H/Si(111), band of the bend of GeH bonded to three Si (4 modes per cell) at the reacting site before the step H* + H* → H2(g) (at two neighbouring top atoms (Ge-H and Ge-H)), 1.2 nm² surface cell by GGA-PBEsol (remark: not checked against measurements; rough, from few k-points) → infrared intensity per cell, sum of the two in-plane polarizations 1200 km/mol
tetragonal AlGaSb$_{2}$ [P$\bar{4}$m2], Pt$_{Al}$, alloy with ordered site occupancies by HSE → shortest Pt–Sb separation, defect charge +1 2.57 Å, off-center distance of the Pt dopant, charge state +1 0.16 Å, shortest Pt–Sb separation, defect charge 0 2.57 Å, off-center distance of the Pt dopant, charge state 0 0.14 Å, shortest Pt–Sb separation, defect charge -1 2.57 Å, off-center distance of the Pt dopant, charge state -1 0.08 Å
the gas-phase protolysis WBr5 + HN(CH3)2 → W(N(CH3)2)Br4 + HBr by PBE0-D3(BJ)//ωB97X-D3(BJ) (remark: the same calculation in ωB97M-V missed its lab check on transition metals' reaction enthalpies; strong spin-orbit coupling is left out) → 298 K reaction enthalpy -28.5 kJ mol⁻¹
zinc-blende BP, La$_{B}$, +1 charge state, spin 1/2, La relaxed off-center by HSE (remark: rough, as its electronic state depends on the k-points) → closest La···P contact distance among P atoms adjacent to La or to its site before relaxation 2.54 Å, La–P stretching force constant for the nearest P among the neighbors of La and of its initial site 13.0 eV/Å², lanthanum–phosphorus separation (2nd closest P atom neighbouring La or its initial position) 2.54 Å, La–P stretching force constant for the 2nd nearest P atom among the neighbors of La and of its initial site 11.0 eV/Å², 3rd shortest La–P distance, counting neighbors of La and of its unrelaxed position 2.58 Å, La–P stretching force constant for the 3rd nearest P among the neighbors of La and of its initial site 12.5 eV/Å²
the reaction cyclo[C(CHCH2)CHCHCHCH]* → cyclo[C(CHCH2)CCHCHCH]* + H* on Al-terminated NiAl(100) by rev-vdW-DF2 (remark: not checked against measurements) → reaction energy with each species adsorbed separately 0.32 eV
AsGa, Fe$_{i}$, charge +1, spin 3/2, about C3v symmetry, nucleus: Ga with 4 As at 2.45 to 2.47 Å, 4.74 Å from the atom with the most spin, mean of 3 alike by HSE (remark: the isotropic part lacks core polarization) → ⁶⁹Ga isotropic hyperfine coupling 5.55 MHz, anisotropic part (A∥ − a$_{iso}$)/2 of the ⁶⁹Ga hyperfine interaction 0.42 MHz
InP, Mn$_{In}$, charge -1, spin 5/2, about Td symmetry, nucleus: Mn with 4 P at 2.48 Å, part of the defect and with the most spin by PBEsol on HSE06 geometries (remark: not checked against measurements) → e²Qq/h (⁵⁵Mn) 0.00 MHz
reaction HF + Si(OH)$_{3}$(CH$_{2}$SiF$_{3}$) → Si(OH)$_{3}$(CH$_{3}$) + SiF$_{4}$ in aqueous solution, 1 M undissociated species in pure water, implicit solvent only by ωB97M-V/C-PCM//B3LYP-D4 (remark: checked against only a few measurements) → Gibbs free energy of reaction at 25 °C -99.5 kJ mol⁻¹
Si-terminated hexagonal MoSi$_{2}$(10$\bar{1}$1) with one Mo atom 4.6 Å below the surface replaced by Br, off-site relaxation of Br by BEEF-vdW on rescaled rev-vdW-DF2 geometries (remark: the same calculation in rev-vdW-DF2 missed its lab check on pure metals; a host atom moved far off its site) → formation energy of substitutional Br on the Mo site relative to HBr(g) − 1/2 H$_{2}$(g) and Mo(s) 6.49 eV
first transition state of H$_{2}$O$_{2}$-mediated In-O bond cleavage in the In$_{2}$O$_{3}$ cluster model InCl$_{2}$(H$_{2}$O)-OIn(OH)$_{2}$(H$_{2}$O) in water, keeping the O-O bond of H$_{2}$O$_{2}$ intact, 3 further explicit waters, etchant at 1 mol/L, a path on which the metal first binds the new group; at this point: In-O forms by ωB97M-V/SMD//B3LYP-D4 → bond order (Wiberg) of the In–O linkage to the departing fragment 0.37, IAO-derived charge of the indium center 1.31 e, IAO charge on the leaving O -0.90 e, bond order (Wiberg) of the nascent In–O bond 0.08
Ge, As$_{Ge}$-V$_{Ge}$ complex, μ$_{tot}$(q = -1) = 0 μB, μ$_{tot}$(q = -2) = 1 μB by DD-r2SCAN (remark: the spin is unsure; depends on the cell's size; such values missed their lab check) → E$_{rel}$ (q = -1, from the q = -2 geometry) 0.03 eV, S (q = -1, from the q = -2 geometry) 2.6, effective vibrational energy ħΩ of the charge -1 state along the -1/-2 configuration coordinate 10 meV, E$_{rel}$ (q = -2, from the q = -1 geometry) 0.03 eV, S (q = -2, from the q = -1 geometry) 3.1, effective vibrational energy ħΩ of the charge -2 state along the -1/-2 configuration coordinate 11 meV
aqueous complexation reaction [Cr(C$_{3}$H$_{4}$N$_{2}$)(H$_{2}$O)$_{5}$]3+ + C$_{3}$H$_{4}$N$_{2}$ = [Cr(C$_{3}$H$_{4}$N$_{2}$)$_{2}$(H$_{2}$O)$_{4}$]3+ + H$_{2}$O, ligand, in any protonation state: imidazole by ωB97M-V/SMD//B3LYP-D4 with 12 explicit outer waters (remark: this method missed its lab check; the method's mean absolute error on like measurements is 2.5 log units) → log K for binding at 25 °C 4.4, Δ$_{r}$G⦵(25 °C) -25.2 kJ mol⁻¹